formula	space group	system	method	remark	result
a-GeO₂	-	one triplet O2 molecule, at one cell's bottleneck, in a ring of 7 Ge and 7 O atoms, centred 2.24 Å from the nearest atom of the undisturbed glass, closest contact O to O 2.53 Å, at the transition state	r2SCAN+rVV10	a learned potential made the glass; the search can miss sites where the gas takes an electron or reacts	Bader charge of the molecule -0.05 e; share of the free molecule's spin that stays on it 0.98; bond length in the molecule 1.227 Å; largest displacement of an atom of the glass 0.48 Å; strain energy of the glass 0.27 eV
monoclinic hafnium dioxide	-	Ti-on-Hf substitution adjacent to a N-on-O substitution, charge +2, spin 1/2, on the O site with 3 Hf at a mean 2.08 Å, about C1 symmetry, nucleus: Hf with 6 O at 2.04 to 2.23 Å and 1 N at 2.34 Å, 2.34 Å from the atom with the most spin	HSE06	-	net spin on the atom (in its Voronoi cell) -0.004 electrons; net d spin on the atom (in its PAW sphere) -0.005 electrons
4H-silicon carbide	-	vanadium-on-Si substitution adjacent to an As-on-Si substitution, on the hexagonal site of Si and the quasi-cubic site of Si, net spin 1 μB at charge +1 and 2 μB at charge 0	HISS + one-dimensional multiphonon theory with HSE06 coupling	from an extrapolated curve; other routes probably dominate; such values missed their lab check badly, and real capture can be far faster	direct multiphonon capture cross-section at 300 K (hole capture at charge 0) 2.3e-20 cm²
fourth transition state in the aqueous cleavage of the Si-O bond of SiF3-OSn(OH)3 (a cluster model of a silicate of Sn) by HF with H3O⁺	-	3 further explicit waters, etchant at 1 mol/L, its parts already together, associative path; at this point: Si-O breaks and H transfer	ωB97M-V/SMD//B3LYP-D4	-	Si-O Wiberg bond order (bond to the leaving group) 0.08; intrinsic atomic orbital charge on the central Si 2.04 e; intrinsic atomic orbital charge on the leaving O -0.88 e
amorphous InGaZnO4	-	Zn atom (bonded to 4 O; 3.97 Å from the defect) at an O vacancy with one H 2.3 Å away (charge +1; as H on metal; the missing O was bonded to 1 In, 1 Ga and 2 Zn; the metals nearest to the vacant site are Ga at 2.0 Å, Zn at 2.2 Å, Zn at 2.4 Å, In at 3.0 Å and Ga at 3.1 Å)	LAK on r2SCAN geometries	such values missed their lab check; a learned potential made the glass; the sign means little, as η is near 1	quadrupole coupling C_Q of ⁶⁷Zn 18.7 MHz
CHCHC(ads) → CHCC(ads) + H(ads) on clean Si-terminated ZrSi₂(021), axes c < a < b	-	-	rev-vdW-DF2	not checked against measurements	reaction energy (each species adsorbed separately) 0.22 eV
c-silicon	-	Ni interstitial defect adjacent to a substitutional Sn atom, net spin 1 μB at charge +1 and 0 μB at charge 0	HSE06	the pair isn't bound at some charges	mass-weighted displacement ΔQ between the charge states (+1/0) 1.73 amu^½ Å; largest displacement of an atom between the charge states (+1/0) 0.18 Å
adsorbed Ag monomer on Ge(100)-(2×1) with one H at each end of every surface dimer	-	-	transition-state theory on r2SCAN+rVV10	this method missed its lab check on barriers; a lower route may have been missed; it lies within the top layers, so is no ordinary adatom; it has partly or wholly broken a bond of the surface; may depend on the cell and k-mesh; the prefactor is assumed, and may be tenfold off	rate per path of hopping in the second easiest direction (25 °C) 0.46 s⁻¹; rate per path of hopping in the second easiest direction (100 °C) 140 s⁻¹; rate per path of hopping in the second easiest direction (250 °C) 99000 s⁻¹; rate per path of hopping in the second easiest direction (400 °C) 3.7e+06 s⁻¹
V	Im-3m	cleavage on the (110) plane, cut between atomic planes 2.11 Å apart	r²SCAN	-	density of broken bonds 63.6 per nm²; longitudinal elastic stiffness along the plane's normal 227 GPa
a C vacancy near the interface of SiO2 on the polar faces of 4H-SiC (model 3)	-	0.7 Å into the 4H-SiC from interface 2, the C face, (000-1), of 4H-SiC against SiO2, at a site bonded to 4 Si	HSE06	one site in one model; one charge is only metastable; the defect moves or rebonds away from this site; includes a wider rearrangement of the stack; this method missed its lab check	transition level above valence band of 4H-SiC (+1/0) -0.74 eV; transition level below conduction band of 4H-SiC (+1/0) 3.87 eV; transition level above valence band of amorphous SiO2 (+1/0) 1.91 eV; transition level below conduction band of amorphous SiO2 (+1/0) 5.56 eV; transition level above valence band of 4H-SiC (0/-1) 5.33 eV; transition level below conduction band of 4H-SiC (0/-1) -2.19 eV
non-crystalline In–Ga–Zn oxide with [In]:[Ga]:[Zn] = 1:4:1	-	O atom (bonded to 3 Ga; 2.68 Å from the defect) at an O vacancy (charge 0; the missing O was bonded to 2 Ga and 1 Zn; nearest metals Ga at 1.5 Å, Ga at 1.6 Å, Zn at 2.7 Å, Ga at 3.0 Å and Ga at 3.5 Å)	r²SCAN	not checked against measurements; a learned potential made the glass; with the core hole its sign may differ	initial-state O 1s binding-energy shift (relative to its element's mean in the defect-free film) 0.22 eV; initial-state O 1s binding-energy shift (relative to the same atom without the defect) 0.40 eV
monoclinic zirconium oxide	#14	Os-on-Zr substitution, charge -1, spin 1/2, about C1 symmetry, nucleus: O with 3 Zr at 2.09 to 2.15 Å, 2.74 Å from the atom with the most spin	HSE06	-	isotropic ¹⁷O hyperfine coupling a -29.9 MHz; axial ¹⁷O hyperfine coupling b (A∥ = a + 2b) -6.02 MHz; quadrupole coupling eQVzz/h of ¹⁷O 1.41 MHz; field-gradient asymmetry η 0.48; net spin on the atom (in its Voronoi cell) 0.045 electrons; net s spin on the atom (in its PAW sphere) 0.003 electrons
reaction 13 Al(CH3CH(CH2)CH3)3(g) + 3 [CuI]3(g) → Cu9Al4(s) + 9 Al(CH3CH(CH2)CH3)2I(g) + 21 CH3C(CH2)CH3(g) + 21/2 H2(g)	-	-	rev-vdW-DF2	this method missed its lab check, putting depositions too far uphill	electronic reaction energy 2.86 eV; reaction free energy with each gas at 1 bar (200 °C) -17.29 eV; reaction free energy with each gas at 1 bar (300 °C) -20.87 eV; reaction free energy with each gas at 1 bar (400 °C) -24.48 eV
wurtzite gallium(III) nitride	#186	F interstitial defect adjacent to a P-on-N substitution, charge -1, Cs symmetry, local vibrational mode: the 7th highest of 9, in a phonon gap	r²SCAN	its lab check passed, but had no case like this; the structure may be metastable in r2SCAN	harmonic wavenumber 427 cm-1
NbSi₂(101̄2) slab with one Rh atom substituted at the Nb site 0.7 Å below its Si-terminated surface	-	-	rev-vdW-DF2	this method missed its lab check on pure metals	substitution energy (Rh taken from solid Rh, Nb returned to solid Nb) -0.29 eV; segregation energy (from the like site 4.1 Å deep, negative if this site is favored) -1.18 eV
dissociation of adsorbed SiH₂I₂ into adsorbed SiH₂I and I on the Si-terminated C54-TiSi₂(111) surface precovered with 3.7 N(CH₃)₂/nm²	-	1.36 nm² cell	harmonic transition-state theory on r2SCAN+rVV10//rev-vdW-DF2	the same calculation in rev-vdW-DF2 missed its lab check on clean surfaces' barriers; the layer rearranges into a higher form than its reference, and a lower one may exist; any barrier to entering the layer is left out	log10 of the reaction probability per collision from the gas (300 °C, if the layer doesn't block it) -7.1
non-crystalline In–Ga–Zn oxide with [In]:[Ga]:[Zn] = 1:3:6	-	O atom (bonded to 1 In, 1 Ga and 2 Zn; 3.85 Å from the defect) at interstitial H (charge -1; as H on metal; nearest metals Ga at 1.6 Å, Ga at 2.0 Å, Ga at 2.9 Å, In at 3.0 Å and Zn at 3.3 Å)	r²SCAN	such values missed their lab check; a learned potential made the glass; usually not the lowest form at this charge	quadrupole coupling C_Q of ¹⁷O 2.31 MHz; field-gradient asymmetry η 0.61
amorphous hydrogenated silicon-rich nitride (SiN:H) with 13 atomic percent hydrogen (simulation cell Si₅₂N₅₆H₁₆)	-	one H2 molecule, at one cell's lowest site, centred 2.24 Å from the nearest atom of the undisturbed glass, closest contact H to H 2.16 Å	r2SCAN on r2SCAN+rVV10 geometries	not checked against measurements; the glass is a bond-switching model	solution energy (from the free gas, negative if bound) -0.01 eV
reaction AlH(CH₃)* → AlH* + CH₃* on Al/Cu-terminated η2-CuAl(001) (axes b < c < a)	-	-	harmonic transition-state theory on optB88-vdW//rev-vdW-DF2	the same calculation in rev-vdW-DF2 missed its lab check on barriers; the barrier may be too low, as DFT didn't follow the whole path	log10 of the forward rate constant in s⁻¹ (200 °C) 4.6; log10 of the forward rate constant in s⁻¹ (300 °C) 5.9; log10 of the forward rate constant in s⁻¹ (400 °C) 6.8; log10 of the backward rate constant in s⁻¹ (300 °C, per site at unit coverages) 6.1
regular Si–N bond, near-interface, Si₃N₄ on Al₀.₂₅Ga₀.₇₅N polar faces	-	1.1 Å into the amorphous Si3N4 from interface 2, the N face, (000-1), of Al0.25Ga0.75N against Si3N4, total charge 0, reaction: Si-N + H2 → Si-H + H-N	RPBE + transition-state theory with a kT/h prefactor	one path at one site in one model; the bonds that change differ from those named; not checked against measurements	log10 of the zero-point-corrected forward rate per second (at 125 °C) -19.5; log10 of the zero-point-corrected forward rate per second (at 400 °C) -6.0; log10 of the zero-point-corrected reverse rate per second (at 125 °C) -12.0; log10 of the zero-point-corrected reverse rate per second (at 400 °C) -1.6
hexagonal lanthanum(III) oxide	-	missing O atom adjacent to an Al-on-La substitution, charge -1, spin 1/2, on the O site with 4 La at a mean 2.39 Å, about Cs symmetry, nucleus: La with 7 O at 2.33 to 2.73 Å, 3.85 Å from the atom with the most spin, mean of 2 alike	PBEsol on HSE06 geometries	hardly checked against measurements for such a metal; the orbital term is left out, and may be large; the isotropic part lacks core polarization	isotropic ¹³⁹La hyperfine coupling a 16.1 MHz; axial ¹³⁹La hyperfine coupling b (A∥ = a + 2b) -0.35 MHz
SiO₂ (silicon dioxide)	#92	α-cristobalite structure, in shear on (011) along [100], other stresses relaxed	r²SCAN	past the first instability in r2SCAN; on a coarse k-mesh that may miss the band edges	band gap (at r2SCAN's highest stress) 3.80 eV
beta-gallia	-	missing Ga atom adjacent to a Hf-on-Ga substitution, on the Ga site with 4 O neighbours at a mean 1.84 Å and the Ga site with 4 O neighbours at a mean 1.84 Å, net spin 2 μB at charge 0 and 1 μB at charge -1	DD-r2SCAN	it has rearranged away from the named sites; one charge is never the lowest (negative U); such values missed their lab check	emission width at 0 K (electron capture at charge 0) 0.57 eV
the aqueous cleavage of the Ga-N bond of GaCl2(H2O)-NHGa(OH)2(H2O) (a cluster model of GaN) by HF	-	3 further explicit waters, etchant at 1 mol/L, a path on which the metal first binds the new group	ωB97M-V/SMD//B3LYP-D4	this method missed its lab check; includes the metal's uptake of water; the metal may hold too few waters; forms with a further bridge, which can be much lower, were left out	electronic energy of the reactant complex relative to the separated reactants -64.1 kJ/mol; electronic energy of the first transition state relative to the separated reactants (Ga-F forms) -63.0 kJ/mol; electronic energy of the intermediate relative to the separated reactants (with the bond whole and a new group other than water on the metal) -80.5 kJ/mol; electronic energy of the second transition state relative to the separated reactants (Ga-N breaks) -23.4 kJ/mol; electronic energy of the product complex relative to the separated reactants -97.6 kJ/mol